{"formula": "HfO2(-111) (monoclinic, hydroxylated, 2.3 terminal OH nm⁻² + 2.3 bridging OH nm⁻²)", "case": "C atom (bonded to O and 3 C; one of 4 alike) of intact adsorbed Hf(OtBu)4, surface concentration Γ = 0.57 nm⁻²", "xc": "PBEsol ΔSCF on r2SCAN+rVV10 geometries", "remark": "its lab check passed, but had no case like this", "core-level C 1s binding energy (from the vacuum level of the adsorbate-free surface, calibrated to one measured line) [eV]": 291.47}
{"formula": "dried non-crystalline SiO2 with strained, surface-exposed Si and free OH at an areal density of 1.4 nm⁻²", "case": "C atom (bonded to 2 H and 2 C; C-C 1.51 to 1.52 Å) of intact adsorbed (benzene)(1,3-cyclohexadiene)ruthenium, surface concentration Γ = 0.69 nm⁻²", "xc": "HSE06 ΔSCF on r2SCAN+rVV10 geometries", "remark": "its lab check passed, but had no case like this; one small patch, and a learned potential made the glass; the surface is metastable, as it has a lower form", "core-level C 1s binding energy (from the vacuum level of the adsorbate-free surface, calibrated to one measured line) [eV]": 291.39}